Simulation summary

Formula & System & Theory & Remark & Result \\
\hline
ferroelectric orthorhombic HfO$_2$ & tantalum–nitrogen complex (Ta$_{\mathrm{Hf}}$–N$_{\mathrm{O}}$), ground-state structure at each charge state q & r2SCAN meta-GGA & the supercell may bias an open shell's anisotropy; not checked against measurements & lowest principal value of the elastic dipole tensor for q = -1, E$_F$ = E$_{VBM}$ (positive = expansive) -1.5 eV; elastic dipole P$_{mid}$ (intermediate eigenvalue, positive for outward expansion of the crystal), charge -1, E$_F$ = VBM 3.8 eV; largest elastic dipole eigenvalue at charge -1, Fermi energy at the valence-band maximum (positive if the lattice expands) 5.6 eV \\
amorphous SiO2 with 4.1 F per nm² & surface O atom (bonded to 2 Si, and to Hf of the adsorbate; 0.5 Å below the adsorbate-free surface's top heavy atom) beside intact adsorbed HfCp(NMe2)3, coverage 0.69 per nm² & r²SCAN ΔSCF on r²SCAN+rVV10 geometries & its lab check passed, but had no case like this; one small patch, and a learned potential made the glass; the surface is metastable, as it has a lower form & O 1s binding energy (referenced to the vacuum level of the adsorbate-free surface, calibrated to one measured line) 538.06 eV; ΔE$_B$(O 1s) relative to the substrate line -0.74 eV; O 1s XPS shift due to initial-state effects, measured from the substrate's own peak -0.21 eV; ΔBE_final(O 1s) vs. substrate peak -0.53 eV \\